Calculations on GaSbO<sub>3</sub> (Pc, No. 7) with r2SCAN yield a magnetic moment of 0.0 μ_B/atom.

With r²SCAN+rVV10, we obtain for MnCs<sub>2</sub>Cl<sub>6</sub> (Fm-3m, No. 225) a magnetic moment of 0.0 μ_B/atom.

Calculations on Zn2Pt3O8 (R-3m) (temperature: 300) with Boltzmann equation in PET-MAD, on a structure that the potential relaxed and DFT didn't yield a MLIP-BTE fraction of phonon thermal conductivity arising from intermode tunneling at 300 K of 1 %, a relative weight of the four-phonon channel in the scattering of phonons that carry heat, from MLIP-based Boltzmann transport at 300 K of 7 % and a κ-weighted median phonon MFP (MLIP, BTE, 300 K) of 161.4 nm.

Calculations on Mo2O6·H2O (R3) with r²SCAN+rVV10 yield a magnetic moment of 0.0 μ_B/atom.

Calculations on AlIr<sub>2</sub>Sc (Fm-3m, No. 225) with phonons alone in r²SCAN, at 300 K yield an electron MFP at 300 K from r²SCAN of 152.3 nm.

Calculations on Co<sub>2</sub>UPa (Pmma, No. 51) with r2SCAN yield a current spin polarization (I<sub>maj</sub> − I<sub>min</sub>)/(I<sub>maj</sub> + I<sub>min</sub>) of -39 %, a lowest intraband plasma frequency over all polarization directions of 2.96 eV, a plasma frequency maximized over polarization directions of 5.20 eV, a ρλ product of 10.4 10⁻¹⁶ Ω m², a resistivity times electron mean free path along the axis where the product is smallest of 7.2 10⁻¹⁶ Ω m² and a resistivity scaling figure of merit ρ<sub>0</sub> × λ (worst axis) of 20.9 10⁻¹⁶ Ω m².

With r2SCAN, we obtain for Tl<sub>2</sub>Li<sub>5</sub> (R-3m, No. 166) a magnetic moment of 0.0 μ_B/atom.

Calculations on SnHfS<sub>3</sub> (Pnma, No. 62) with r²SCAN, of the electrons alone, at long wavelengths yield a n of 2.708 and an optical birefringence of 0.317.

Calculations on Be<sub>4</sub>Li (P-3m1, No. 164) with r2SCAN yield a crystallographic density D<sub>x</sub> of 1.61 g/cm³, a signed distance to the hull of all other phases (positive above) of 118 meV/atom, an atomisation energy per atom of 3.24 eV/atom and a DOS(E<sub>F</sub>) of 0.14 per eV per atom.

With r2SCAN, we obtain for Al<sub>3</sub>TiZrSc (R-3m, No. 166) a mean atomic volume of 19 Å^3/atom.

Calculations on CaF2 (Pnma) with r2SCAN yield a formation enthalpy of -4.2 eV/atom. Experiment gives CaF2 (Fm-3m) a formation enthalpy of -1226 kJ/mol (298.15 K).

Calculations on HgSrNa<sub>2</sub>As<sub>2</sub> (Pmc2<sub>1</sub>, No. 26) with HSE06 yield a calculated smallest direct band-gap energy E<sub>g</sub>,dir of 0.20 eV.